Computed values

amorphous LaSi2, melt-quenched / GGA-PBEsol (remark: a learned potential made the glass) / density of states at the Fermi level 0.46 states/(eV atom) / energy above the I41/amd crystal 0.254 eV/atom
ZrN(100) + 1.2 O/nm² (adsorbed on the bare surface), reaction O(g) → O(surface), surface unit cell of 0.84 nm² / RPBE//r²SCAN+rVV10 (remark: not checked against measurements; a rebuilt layer, which a real surface needn't reach) / mean reaction energy (from zero up to this coverage) -6.11 eV
beta-Ga2O3, substitutional Se on the O site (Se_O), charge +2, on the O site with 3 Ga at 1.84 to 1.94 Å, atom: Se with 1 O at 1.86 Å and 3 Ga at 2.35 to 2.68 Å, part of the defect / PBEsol ΔSCF on r²SCAN geometries (remark: such values missed their lab check, which had only other elements) / core-level Se 3d binding-energy shift (relative to Se on O's site at charge 0) 2.39 eV
vacant O site near the junction of HfO2 with the (001) surface of Ge, 1.1 Å into the amorphous HfO2 from interface 2, the lower (001) face of Ge against HfO2, at a site bonded to 1 Ge + 1 Hf / TASK (remark: one site in one model; one charge is only metastable; includes a wider rearrangement of the stack; a nearby site is lower; a lower state of another sort isn't counted; not converged with the cell's size; the same calculation in HSE06 missed its lab check) / transition level above valence band of Ge (0/-1) 2.08 eV / transition level above valence band of Ge (0/-2) 1.79 eV
Hf at the Σ13 (510)[001] symmetric tilt grain boundary in bcc Mo, one solute atom per 0.76 nm² / r²SCAN (remark: only its sign was checked against measurements) / Rice-Wang change in the work of separation per solute atom (negative if embrittling) (solute at its most stable site on either fracture surface) 0.19 eV / change in the work of separation per area (solute at its most stable site on either fracture surface) 0.04 J/m²
S solute atom in the [001]-tilt Σ5 (310) symmetric grain boundary of bcc W, solute concentration at the boundary of 1 atom/0.79 nm² / GGA-PBEsol (remark: the same calculation in r2SCAN missed its lab check) / segregation energy from a substitutional site in bulk W (negative if bound) (most stable site) -2.76 eV
O vacancy with added H and OH near the interface of SiO2 on the polar faces of 4H-SiC, 0.9 Å into the amorphous SiO2 from interface 1, the Si face (0001) of 4H-SiC against SiO2 / HSE (remark: one site in one model; this method missed its lab check) / isotropic C-13 hyperfine coupling of the atom with the most spin (charge state +1) 92.5 MHz
N abstraction from N2O* forming NO* and N* on Rh(111) functionalized with 1.9 acac per nm², 1.57 nm² cell, acac: acetylacetonate / r²SCAN+rVV10//rev-vdW-DF2 (remark: the same calculation in rev-vdW-DF2 missed its lab check on clean surfaces' barriers; the slab's lower magnetic state isn't used) / activation barrier from the adsorbed reactant 0.25 eV / reverse activation barrier from the separately adsorbed products 2.34 eV / energy of the transition state relative to the gas-phase reactant -0.57 eV
bare Pt(111), ordered monolayer of the alcohol C18H38O (R-OH → RO* + ½ H2, R = octadecyl), 4.28 molecules per nm², 2 per cell / optB88-vdW on rev-vdW-DF2 geometries (remark: not checked against measurements; noisy by about 0.05 eV) / work function of the uncoated surface 6.00 eV
a free-standing (101) film of 8 cation layers cut from polar orthorhombic (Pca21) Hf0.5Zr0.5O2, polar axis c, Hf and Zr in alternate planes, with 1 HCl taken up on each face per 37 Å² cell / one-shot HSE06 on r²SCAN+rVV10 orbitals and geometries (remark: not checked against measurements; it may have no barrier to the lower form; sensitive to the arrangement of H; only metastable; the k-mesh can miss a band edge) / electron affinity (from the bulk band edge, polarization's positive face) 2.15 eV / electron affinity (from the bulk band edge, polarization's negative face) 4.09 eV
monoclinic HfO2 (P21/c, No. 14), Ir in an interstitial position (Ir_i), charge 0, spin 1/2, about C1 symmetry, nucleus: Ir with 4 O at 2.07 to 2.47 Å and 4 Hf at 2.51 to 2.83 Å, part of the defect and with the most spin / r²SCAN on HSE06 geometries (remark: this charge is never the stable one) / net spin on the atom (in its Voronoi cell) 0.547 electrons
a shorted capacitor of polar (Pca21) HfO2 (001) between Mo(110) electrodes, 8 cation planes thick, bcc Mo strained to fit the film, abrupt single-domain model, polarization counted from cubic fluorite, with 1/2 N added for each outermost cation at its top interface, polarized away from the top interface / r²SCAN+rVV10 (remark: not checked against measurements) / out-of-plane zero-field polarization of the structure in the film's middle (counted from cubic fluorite) 57.9 μC/cm² / electric displacement field in the film's middle 59.0 μC/cm² / out-of-plane strain in the film's middle (relative to the bulk at the same in-plane lattice) -0.2 % / mean out-of-plane polar cation-anion offset in the bulk 0.29 Å
5-fold site on the ScF3(100) surface, ligand transfer F* + TiCl4 → Cl* + TiFCl3, which hands Cl to a top Sc atom (originally bonded to 5 F; already with 1 Cl in place of as many F), surface unit cell of 1.62 nm² / ωB97M-V//r²SCAN+rVV10 (remark: r2SCAN+rVV10 missed its lab check on barriers; a higher saddle may lie on the way; a lower path may exist; other bonds change too; the products lie above the transition state; the saddle covers only part of the step) / activation barrier (from the adsorbed state) 0.11 eV / transition-state energy (relative to the separated reactants) -1.15 eV / overall barrier (largest rise from any state to a later one, desorption included) 1.61 eV
hydroxylated (101) face of α-cristobalite SiO2 with 4.9 OH nm⁻² present as single silanols, band of the O-H stretch of weakly hydrogen-bonded OH bonded to Si (the lower in wavenumber of 2 such; 2 modes per cell) at the reacting site before the step O-H* + SiMe2(NMe2)2 → O-SiMe(NMe2)2* + CH4, 1.6 nm² supercell / rev-vdW-DF2 / mean length of the stretching bonds 0.981 Å
Si2Cl6 adsorbed on Si-terminated IrSi(011) (axes b < a < c) precovered with 2.5 CH2CHCH2 per nm², 1.57 nm² surface supercell / r²SCAN+rVV10//rev-vdW-DF2 (remark: the same calculation in rev-vdW-DF2 missed its lab check on clean surfaces) / adsorption energy (negative if bound) -0.57 eV / change in adsorption energy from the clean surface (positive if weaker) 0.09 eV
C-on-O substitutional defect near the amorphous HfO2/amorphous In3GaZn2O8 heterointerface, depth in a-In3GaZn2O8 = 0.5 Å, relative to interface 1 / HSE (remark: one site in one model; one charge is only metastable; the glass itself may hold the carrier; this method missed its lab check) / transition level above valence band of amorphous In3GaZn2O8 (-1/-2) 2.85 eV
4H-SiC, substitutional Ir on the Si site (Ir_Si), 4H polytype, charge -2, spin 3/2, on the hexagonal site of Si, about C3v symmetry, nucleus: Ir with 4 C at 2.06 to 2.08 Å, part of the defect and with the most spin / PBEsol on HSE06 geometries (remark: transition-metal guests' couplings missed their lab check; much of the isotropic part may be the PAW potential's error; the PAW potential made test molecules' isotropic parts too large; the orbital term is left out, and may be large; the isotropic part lacks core polarization) / isotropic ¹⁹³Ir hyperfine coupling a -10.7 MHz
H_i near Al2O3/As-terminated GaAs(001), 8.8 Å into the GaAs from interface 1, the upper As-terminated (001) face of GaAs against Al2O3, bonded to 1 As + 1 Ga at charge +1, bonded to 1 Ga at charge -1 / HSE (remark: one site in one model; this method missed its lab check) / isotropic As-75 hyperfine coupling of the atom with the most spin (charge state 0) 314.0 MHz
the gas-phase ion-pair formation e⁻ + GeCl3(OMe) → GeCl3⁻ + OCH3⁺ (rearranged) + e⁻ / CCSD(T)//ωB97X-D3(BJ) (remark: not checked against measurements) / thermochemical threshold energy at 0 K 7.12 eV
bare tetragonal SrTiO3(001), SrO-ended, ordered monolayer of the phosphonic acid C10H6F17O3P (R-PO(OH)2 → RPO3H* + H*, R = 1H,1H,2H,2H-perfluorodecyl, H* on a surface anion), grafting density 3.3 molecules/nm², 1 per simulation cell / optB88-vdW on rev-vdW-DF2 geometries (remark: this kind of calculation missed its lab check; such changes were mostly too negative; protons moved, so the layer isn't quite the equation's product; includes a rearrangement of the surface) / change in work function on coating (the step in the vacuum level, with no band bending) 3.06 eV
LaCl3(s) (P63/m), etch reaction LaCl3(s) + 2 Htfac(g) → LaCl(tfac)2(g) + 2 HCl(g) (tfac = trifluoroacetylacetonate) / HSE06-D3(BJ)//r²SCAN+rVV10 (remark: only r2SCAN+rVV10 has a lab check's verdict) / overall reaction energy per atom removed 2.79 eV
cubic Sc2O3 (Ia-3, No. 206), defect pair of substitutional N on the O site and substitutional N on the O site (N_O–N_O), ground-state configuration in each charge state / DD-r²SCAN (remark: the supercell may bias an open shell's anisotropy; not checked against measurements) / slope of the formation energy with tensile biaxial strain in the (001) plane (charge +1, Fermi level at the valence band top, minimum over orientations) -124 meV/% / slope of the formation energy with tensile biaxial strain in the (001) plane (charge +1, Fermi level at the valence band top, maximum over orientations) 118 meV/% / slope of the formation energy with tensile strain under uniaxial stress along [110] (charge +1, Fermi level at the valence band top, minimum over orientations) -48 meV/% / slope of the formation energy with tensile strain under uniaxial stress along [110] (charge +1, Fermi level at the valence band top, maximum over orientations) 88 meV/%
hexagonal GaN, defect pair of substitutional Al on the Ga site and substitutional Zn on the Ga site (Al_Ga–Zn_Ga), charge -1, atom: Zn with 4 N at 2.02 to 2.03 Å, part of the defect / HSE06 ΔSCF on r²SCAN geometries (remark: such values missed their lab check, which had only other elements) / core-level Zn 2p binding-energy shift (relative to Zn on Ga's site at charge -1) 0.04 eV
amorphous GaZnO_x (Ga/Zn = 2/1), metal with a share of the trapped electrons at an O vacancy (charge 0) / LAK on r²SCAN geometries (remark: such values missed their lab check; a learned potential made the glass; some sites include a lasting rearrangement of the glass) / size of the quadrupole coupling C_Q of ⁷¹Ga (highest of 52 sites where that is Ga) 40.3 MHz / scatter (1σ) of the size of the quadrupole coupling C_Q of ⁷¹Ga (over 52 sites where that is Ga) 6.8 MHz / size of the quadrupole coupling C_Q of ⁷¹Ga (mean over the 46 sites where it's bonded to 3 O) 23.0 MHz / size of the quadrupole coupling C_Q of ⁷¹Ga (mean over the 6 sites where it's bonded to 4 O) 18.1 MHz